Calculated properties

## Ba2NpNbO6 [C2/m]
r²SCAN+U results
energy of formation: -3.3 eV per atom

## CaTi2IrO8 [Cmmm]
r²SCAN results
energy of formation: -2.4 eV per atom

## CaLa2Zn8 [Immm]
r²SCAN results
energy of formation: -0.3 eV per atom

## Ti4AgGa5 [P4/mmm]
r²SCAN results
energy of formation: -0.4 eV per atom

## La3C2I3 [C2221]
r²SCAN+rVV10 results
energy of formation: -1.3 eV per atom

## Ni3Cu2Zn4 [C2/m]
r²SCAN results
energy of formation: -0.1 eV per atom

## Nb2PtSi2 [C2/m]
r²SCAN results
energy of formation: -0.7 eV per atom

## Ti2Ni2Al [P42/mnm]
r²SCAN results
energy of formation: -0.5 eV per atom